full-Heusler Fe<sub>2</sub>TaAl was studied in r²SCAN+rVV10, where its crystallographic density D<sub>x</sub> equals 10.60 g/cc, its energy above the convex hull of competing phases equals -67 meV per atom and its cohesive energy equals 5.78 eV/atom. CaFeF<sub>6</sub> (P2<sub>1</sub>, No. 4) was studied in r²SCAN+U, where its crystallographic density D<sub>x</sub> equals 3.39 g/cc.